[HSE] V_O + N near the interface of a-HfO2 on a-In2O3, depth in a-HfO2 = 5.4 Å, relative to interface 1 (remark: one site in one model; includes a wider rearrangement of the stack; not checked against measurements): N binding energy at fixed charge state q = +1 (free-atom reference, positive = bound) = 5.00 eV
[r2SCAN on r2SCAN+rVV10 geometries] amorphous organosilica (SiCOH) with a quarter of its siloxane linkages replaced by Si-CH2-Si (represented by Si32C16O48H32), reaction Si-O + HF → Si-F + H-O of one molecule with one Si-O bond, avg. over 3 typical bond sites (remark: barely checked against measurements; the glass is a bond-switching model; probably about 0.2 eV too low, to judge by coupled cluster on molecules): transition-state energy relative to the gas-phase molecule and pristine glass = 1.15 eV, barrier height from the molecule's lowest-energy configuration adjacent to the bond = 1.52 eV
[r²SCAN] amorphous In-Ga-Zn-O (In:Ga:Zn = 2:2:1), O atom (bonded to 2 In and 1 Ga at 1.81 to 2.13 Å) (the lower in coupling of 2 such), defect-free, melt-quenched sample 3 (remark: such values missed their lab check; a learned potential made the glass): ¹⁷O quadrupole coupling constant (C_Q) = 4.69 MHz, asymmetry parameter η of the electric field gradient tensor = 0.78
[r2SCAN+rVV10] Ce-doped polar orthorhombic Hf0.5Zr0.5O2 (Pca2₁) with Ce on 12.5% of cation sites, (111)-oriented film, ε = +2% (biaxial), one Hf14Zr14Ce4O64 special quasirandom structure, monodomain, x1 along the long cell axis, x3 along P referenced to fluorite (remark: not checked against measurements): elastic stiffness constant C11 = 289 GPa, elastic stiffness constant C22 = 368 GPa, elastic stiffness constant C33 = 364 GPa, elastic stiffness constant C23 = 120 GPa, elastic stiffness constant C13 = 85 GPa, elastic stiffness constant C12 = 109 GPa
[transition-state theory on r2SCAN+rVV10] Ru(0001) (clean surface), reaction Ru(EtCp)(dmpd) → C14H19Ru* + H* (by C-H scission; Ru(EtCp)(dmpd) = (2,4-dimethylpentadienyl)(ethylcyclopentadienyl)ruthenium) at a full inhibitor layer of 3-hexyne (bound by hexyne → C6H9* + ½ H2; 3.2 per nm²), less one molecule per cell,, 10 Pa gas pressure, 1.57 nm² cell (remark: not checked against measurements; an unconfirmed saddle; assumes that the H is carried off; with estimated vibrations): common logarithm of the net per-site reaction rate in s⁻¹ at 150 °C, competition from other reactions ignored = -6.2, common logarithm of the net per-site reaction rate in s⁻¹ at 250 °C, competition from other reactions ignored = -5.3, common logarithm of the net per-site reaction rate in s⁻¹ at 350 °C, competition from other reactions ignored = -4.6
[RPBE//rev-vdW-DF2] HBr on Si-terminated C54 TiSi2(111) with 8.8 preadsorbed Br atoms per nm², cell cross-section 1.36 nm^2 (remark: the same calculation in rev-vdW-DF2 missed its lab check on clean surfaces; the surface itself rearranges; an adsorbed state may be short-lived; the layer has a lower arrangement that the search missed; the search may have missed a lower arrangement of the layer; may include a further rebuilding of the surface; the layer is metastable): adsorption energy E_ads (negative = bound) = 0.07 eV, E_ads − E_ads(clean surface), positive if weaker = 0.03 eV
[r²SCAN] amorphous In-Ga-Zn-O (In:Ga:Zn = 1:2:1), O atom (bonded to 2 In and 2 Zn; 3.22 Å from the defect) at an O vacancy holding two H (charge +2; as one H on metal and a hydroxyl; the missing O was bonded to 1 In, 2 Ga and 1 Zn; nearest metals Zn at 1.8 Å, In at 2.0 Å, Ga at 2.4 Å, Ga at 2.8 Å and Ga at 3.2 Å) (remark: not checked against measurements; a learned potential made the glass; includes a lasting rearrangement of the glass; without the cell's charged background, about 0.2 eV higher per unit of positive charge; with the core hole its sign may differ): initial-state ΔBE(O 1s) vs. the O mean in the defect-free film = 0.01 eV, initial-state O 1s core-level binding energy shift relative to the same atom in the defect-free structure = -0.02 eV
[rev-vdW-DF2] the reaction N2H4* + Cl* → NH2NH* + HCl* on W(110) (remark: this method missed its lab check): transition-state energy relative to the separately adsorbed reactants = 1.55 eV